First-principles data

We ran DFT-r2SCAN on the (211) surface of VTiSb4 in P4/mcc, #124 and found that its work function φ is 4.35 eV.
When the (100) surface of GaIr in C2/m, #12 is calculated with DFT-r2SCAN, the work function φ is 5.09 eV.
When the (201) surface of IrTbSi in Pnma, #62 is calculated with DFT-r2SCAN, the work function φ is 3.56 eV.
We ran DFT-r2SCAN on the (001) surface of CsPd2Pt4Si4 in I4/mmm and found that its work function φ is 1.03 eV.
When the (001) surface of Pt2Rh in I4/mmm, #139 is calculated with r²SCAN+rVV10, the work function φ is 5.59 eV.
When the (01-18) surface of Ta5CN4 in R-3m, #166 is calculated with DFT-r2SCAN, the work function φ is 4.65 eV.
When the (10-10) surface of ordered Sc1.5Al0.5N in P63/mmc, #194 is calculated with DFT-r2SCAN, the work function φ is 3.09 eV.
We ran DFT-r2SCAN on the (111) surface of Ti2NbN3 in P4/nmm and found that its work function φ is 2.90 eV.
When the (211) surface of B2 RhY in Pm-3m, #221 is calculated with DFT-r2SCAN, the work function φ is 3.20 eV.
We ran DFT-r2SCAN on the (211) surface of CsCl-type ReTi and found that its work function φ is 4.11 eV.
When the (10-14) surface of ZrY2C2 in P-3m1, #164 is calculated with r²SCAN+rVV10, the work function φ is 3.48 eV.
When the (112) surface of Rh2HfGe in I4/mmm is calculated with DFT-r2SCAN, the work function φ is 4.12 eV.
We ran DFT-r2SCAN on the (10-10) surface of PdIrBa2 in P-3m1, #164 and found that its work function φ is 1.68 eV.
When the (210) surface of ZnRh2Fe in Fm-3m, #225 is calculated with DFT-r2SCAN, the work function φ is 4.33 eV.
When the (112) surface of YNi2Si2 in I4/mmm (no spin) is calculated with DFT-r2SCAN, the work function φ is 4.30 eV.
We ran DFT-r2SCAN on the (201) surface of Th3UC4 in Cmmm and found that its work function φ is 2.54 eV.
When the (111) surface of L12 PtNi3 is calculated with DFT-r2SCAN, the work function φ is 4.91 eV.
When the (001) surface of Au3Y in Pmmn, #59 is calculated with DFT-r2SCAN, the work function φ is 4.26 eV.
We ran DFT-r2SCAN on the (001) surface of Pt3NiSi in Pmma, #51 and found that its work function φ is 5.48 eV.
When the (131) surface of Ta6C5 in C2/m, #12 is calculated with DFT-r2SCAN, the work function φ is 3.58 eV.
When the (10-14) surface of ScZrC2 in R-3m is calculated with DFT-r2SCAN, the work function φ is 4.30 eV.
When the (102) surface of TaTi3YN5 in Pmmn, #59 is calculated with DFT-PBEsol, the work function φ is 2.95 eV.
When the (312) surface of VAs2 in I4/mcm, #140 is calculated with DFT-r2SCAN, the work function φ is 4.63 eV.
When the (100) surface of TmZrGe4 in Amm2 is calculated with DFT-r2SCAN, the work function φ is 4.34 eV.
We ran r²SCAN+rVV10 on the (10-10) surface of Mg3Zr2Bi3 in P63/mcm and found that its work function φ is 3.52 eV.
We ran DFT-r2SCAN on the (100) surface of PtCa2 in Pnma, #62 and found that its work function φ is 2.78 eV.
When the (011) surface of La4GeS2 in Cmcm, #63 is calculated with DFT-r2SCAN, the work function φ is 2.60 eV.
We ran DFT-r2SCAN on the (112) surface of KRh2P2 in I4/mmm and found that its work function φ is 3.97 eV.
We ran DFT-r2SCAN on the (01-15) surface of CoFe6Ge in R-3m, #166 and found that its work function φ is 4.23 eV.
We ran DFT-PBEsol on the (10-1) surface of Zr2Hf2N5H in C2, #5 and found that its work function φ is 2.59 eV.
We ran DFT-r2SCAN on the (111) surface of NbZr2Ge2 in P4/mbm, #127 and found that its work function φ is 4.11 eV.
We ran DFT-r2SCAN on the (010) surface of AuPtCo2Ta3 in Cmmm, #65 and found that its work function φ is 5.17 eV.